First-principles data

Within DFT-PBE, ordered Zr₀.₅Ti₀.₅Si (P2₁/m) (-0.5% equibiaxial strain in (010)) is found to have a longest Si–neighbour distance in the first coordination sphere of 2.846 Å and a strain perpendicular to the (010) plane of 0.376 %.